DFT results

When VCrPt4(1 0 0) surface in C2/m, no. 12 (4.2 Å film) is calculated with GGA-PBE (remark: not the ground state), the density of states within about 0.2 eV of the Fermi energy is 1.425 states/eV per atom, the spin polarization P close to the Fermi level is 2.47 % and the maximum local spin moment is 3.154 Bohr magnetons.